Calculations on orthorhombic ZrGeSeS$_{3}$ [No. 36] with r2SCAN+rVV10 yield a C$_{44}$ of 10.9 GPa, a C$_{55}$ of 29.7 GPa and a C$_{66}$ of 17.2 GPa.